Calculated properties

Crystal; Space group; System; Method; Result
tetragonal ordered Mg0.5Zn0.5S; P-4m2; -; r2SCAN+rVV10; bulk modulus 70 GPa
orthorhombic Sc3Ni3Al; Cmcm; -; r²SCAN; bulk modulus 112 GPa
orthorhombic SrAg10Al2; Fmmm; -; r²SCAN; bulk modulus 85 GPa
tetragonal Rh3CuZn4; I4/mmm; -; r²SCAN; net moment 0.00 μB per atom
spinel MnRh2O4; -; -; the RPA on the spins' coupling (on r2SCAN+U's orbitals); lead of parallel spins by the RPA -7 meV per magnetic atom
LiLa2FeO6; R-3; -; r2SCAN+U; "density 6.43 g/cm³; energy above competing phases -28 meV/atom"
orthorhombic Ta4Mn3Os; Pmmm; (010) facet, spin polarization neglected; r²SCAN; surface energy 3.04 J/m²
orthorhombic Fe4O5; Cmcm; -; PBE0; "density 5.67 g/cm³; energy above competing phases 88 meV/atom"
orthorhombic Ca3In2As4; Pnnm; -; G0W0@HSE06 with spin-orbit coupling; "inversion energy by G0W0 (negative if inverted) 1.12 eV; margin of the class by G0W0 1.12 eV"
orthorhombic SiSe2; -; -; rev-vdW-DF2; "binding energy of chains 129 meV/Å; free chain's energy above the lowest solid 147.8 meV/Å"
tetragonal BeGeP2; I-42d; -; the relaxation of a second structure type (r2SCAN); "calculated change of the functional's gap to the α-NaFeO2-type form -1.14 eV; change of volume to the α-NaFeO2-type form -15.8 %"
hexagonal ScPd2B; P6222; (11-24) facet; r²SCAN; surface energy 1.92 J/m²
rhombohedral RbScSe2; R-3m; -; r²SCAN; volume 27.6 Å³ per atom
hexagonal HfZr5N6; P63/mcm; -; GGA-PBEsol; volume 11.7 Å³ per atom
ABW-type RbAlSiO4; -; -; r²SCAN; calculated band gap 5.19 eV
rhombohedral KYTe2; R-3m; -; r2SCAN+rVV10; "shear modulus 20 GPa; Young's modulus 51 GPa"